DFT results

Calculations on rhombohedral MoPd3 (R-3m, no. 166) (under +2.25% shear between [1-100] and [11-20]) with EAM (force field) (remark: without LO-TO splitting) yield a top zone-centre optical mode of 204 1/cm.